First-principles data

a Ge vacancy near the interface of SiO2 on Si0.5Ge0.5(001) strained to Si, 3.3 Å into the Si0.5Ge0.5 from interface 2, at a site bonded to 2 Ge + 2 Si by TASK (remark: one site in one model; one charge is only metastable; a nearby site is lower; a lower state of another sort isn't counted; not converged with the cell's size; the same calculation in HSE06 missed its lab check) → transition level above valence band of Si0.5Ge0.5 (0/-1) -0.11 eV